compound & symmetry & case & method & remark & CQ(⁹¹Zr) [MHz] & spin density integrated over the atom's Voronoi cell [electrons] \\
\hline
monoclinic ZrO₂ & P2₁/c, no. 14 & complex of Nb at the Zr position and La at the Zr position, charge +1, spin 1/2, about C1 symmetry, nucleus: Zr with 7 O at 2.03 to 2.26 Å, 2.26 Å from the atom with the most spin & r2SCAN on HSE06 geometries & a lower, rearranged state exists & -25.8 & -0.004 \\